{"formula": "BaCaO8Tc2", "sg": "No. 164", "xc": "r2SCAN", "hole mass (in the ab plane) [m_e]": 5.9}
{"formula": "AsGa3S3", "sg": "No. 8", "xc": "r2SCAN", "hole mass (along b) [m_e]": 0.27, "hole mass (at 13° from a) [m_e]": 2.1, "hole mass (at 13° from the normal to the ab plane) [m_e]": 8.6}
{"formula": "CoKO3Rb", "sg": "No. 11", "xc": "r²SCAN+U", "hole mass (along b) [m_e]": 4.2, "hole mass (at 4° from the normal to the ab plane) [m_e]": 12, "hole mass (at 4° from a) [m_e]": 40}
{"formula": "Ag2FeI4", "sg": "No. 121", "xc": "r²SCAN+U+rVV10", "hole mass (in the ab plane) [m_e]": 1.8, "hole mass (along c) [m_e]": 2.8}
{"formula": "Cm5Ru2O12", "sg": "No. 12", "xc": "r2SCAN", "hole mass (along b) [m_e]": 1.4, "hole mass (along a) [m_e]": 17}
{"formula": "Ac2CoO6Tl", "sg": "No. 99", "xc": "r²SCAN+U", "hole mass (in the ab plane) [m_e]": 1.3, "hole mass (along c) [m_e]": 24}
{"formula": "F6PbSnTl2", "sg": "No. 1", "xc": "r2SCAN", "hole mass (at 14° from [1−11]) [m_e]": 1.7, "hole mass (at 17° from [1−1−1]) [m_e]": 2.8, "hole mass (at 15° from [11−1]) [m_e]": 3.0}
{"formula": "Au2(Se6)(AsF6)2", "sg": "P-1", "xc": "r²SCAN+rVV10", "hole mass (at 16° from a) [m_e]": 3.0, "hole mass (at 13° from [1−10]) [m_e]": 11}
{"formula": "AlBiO6Sr2", "sg": "No. 14", "xc": "r2SCAN", "hole mass (along b) [m_e]": 1.6, "hole mass (along a) [m_e]": 1.8, "hole mass (normal to the ab plane) [m_e]": 2.2}
{"formula": "CrO5PZn", "sg": "No. 15", "xc": "r²SCAN+U", "hole mass (at 2° from c) [m_e]": 2.5, "hole mass (at 2° from the normal to the bc plane) [m_e]": 39, "hole mass (along b) [m_e]": 41}
{"formula": "C8H12O3", "sg": "No. 2", "xc": "r²SCAN+rVV10", "hole mass (at 3° from a) [m_e]": 6.5, "hole mass (at 5° from the normal to the ab plane) [m_e]": 8.6}
{"formula": "F3K2O4SSb", "sg": "No. 19", "xc": "r2SCAN", "hole mass (along a) [m_e]": 5.1, "hole mass (along c) [m_e]": 32}
{"formula": "AgAlBrCl3", "sg": "No. 1", "xc": "r²SCAN+rVV10", "hole mass (at 5° from the normal to the ac plane) [m_e]": 2.0, "hole mass (at 20° from the normal to the bc plane) [m_e]": 2.6, "hole mass (at 3° from c) [m_e]": 16}
{"formula": "strontium pyroniobate", "sg": "No. 63", "xc": "r2SCAN", "hole mass (along c) [m_e]": 1.3, "hole mass (along a) [m_e]": 33, "hole mass (along b) [m_e]": 41}
{"formula": "Li4MnO4", "sg": "P-1", "xc": "r²SCAN+U", "hole mass (at 5° from [01−1]) [m_e]": 1.7, "hole mass (at 8° from a) [m_e]": 4.0, "hole mass (at 22° from [1−1−1]) [m_e]": 8.1}
{"formula": "BiInTe", "sg": "No. 62", "xc": "r²SCAN+rVV10", "hole mass (along a) [m_e]": 0.38, "hole mass (along b) [m_e]": 0.62, "hole mass (along c) [m_e]": 2.5}
{"formula": "CaAl2Si2O7(OH)2·H2O", "sg": "Cmcm", "xc": "r2SCAN", "hole mass (along a) [m_e]": 1.3, "hole mass (along b) [m_e]": 2.3}
{"formula": "Cl6RbSnY", "sg": "No. 149", "xc": "r²SCAN+rVV10", "hole mass (in the ab plane) [m_e]": 6.9, "hole mass (along c) [m_e]": 8.8}
{"formula": "NH4Ti(C2O4)2·2H2O", "sg": "No. 181", "xc": "r²SCAN+U+rVV10", "hole mass (in the ab plane) [m_e]": 22}
{"formula": "N2OSrW", "sg": "No. 29", "xc": "r2SCAN", "hole mass (along c) [m_e]": 0.78, "hole mass (along a) [m_e]": 3.1, "hole mass (along b) [m_e]": 3.4}
{"formula": "GaSiTe", "sg": "R-3m", "xc": "r²SCAN+rVV10", "hole mass (in the ab plane) [m_e]": 0.83, "hole mass (along c) [m_e]": 0.12}
{"formula": "CaNa2O9P2V", "sg": "No. 62", "xc": "r²SCAN+U", "hole mass (along b) [m_e]": 11, "hole mass (along a) [m_e]": 31}
{"formula": "Ga2O7RaSb2", "sg": "No. 155", "xc": "r2SCAN", "hole mass (in the ab plane) [m_e]": 3.6, "hole mass (along c) [m_e]": 0.94}
{"formula": "BiCl6K2Rb", "sg": "No. 146", "xc": "r²SCAN+rVV10", "hole mass (in the ab plane) [m_e]": 17, "hole mass (along c) [m_e]": 15}